- ZnSn2BeTe4 in C2/m, #12, -2% (001) biaxial strain: GGA-PBEsol distance from Be to its farthest first-shell neighbor 2.705 Å, strain along the (001) plane normal 1.848 %
- BeP2 in P21/c, #14, +0.5% (010) biaxial strain: HSE distance from Be to its farthest first-shell neighbor 2.229 Å, strain along the (010) plane normal -0.236 %